Computed values

| Compound | Space group | Functional | Result |
|---|---|---|---|
| cubic CoZnH3 | No. 221 | r2SCAN | calculated E_g (direct) 1.10 eV |
| trigonal Ag2TiBr6 | No. 162 | HSE06 | calculated E_g (direct) 1.82 eV |
| tetragonal SrCdO2 | No. 141 | HSE06 | calculated E_g (direct) 3.44 eV; ρ_calc 6.42 g/cc; signed distance to the hull of all other phases (positive above) 9 meV atom⁻¹ |
| monoclinic KHTeOF4 | No. 4 | HSE06 | calculated E_g (direct) 6.97 eV |
| orthorhombic MgFe3O5 | No. 63 | r2SCAN+U | calculated E_g (direct) 0.78 eV |
| monoclinic RuVO5 | No. 15 | r2SCAN+U | calculated E_g (direct) 0.54 eV |
| KNbB2O6 | Pmn21 | HSE06 | calculated E_g (direct) 5.16 eV |
| rhombohedral ZnHfTeO6 | No. 146 | r2SCANh | calculated E_g (direct) 4.68 eV; calculated E_g (with SOC) 4.64 eV; ρ_calc 7.15 g/cc; signed distance to the hull of all other phases (positive above) 78 meV atom⁻¹ |
| Cs2Cd5Te6 | P-4m2 | HSE06 | calculated E_g (direct) 1.31 eV |
| CdZnCr4Se8 | F-43m | r2SCAN | calculated E_g (direct) 0.96 eV |
| monoclinic Cs2CrTiCl6 | No. 12 | r2SCAN+U | calculated E_g (direct) 1.09 eV |
| LuGeF5 | P21 | PBE | calculated E_g (direct) 5.02 eV |
| orthorhombic Ba2PbZrO5 | No. 44 | HSE06 | calculated E_g (direct) 4.22 eV; ρ_calc 6.50 g/cc |
| tetragonal LiYCl4 | No. 88 | r2SCANh | calculated E_g (direct) 5.84 eV; ρ_calc 2.92 g/cc; signed distance to the hull of all other phases (positive above) 10 meV atom⁻¹ |
| Li4BaBi2 | R-3m | HSE06 | calculated E_g (direct) 1.19 eV; ρ_calc 5.34 g/cc |
| hexagonal KCH3 | No. 186 | HSE06 | calculated E_g (direct) 3.46 eV |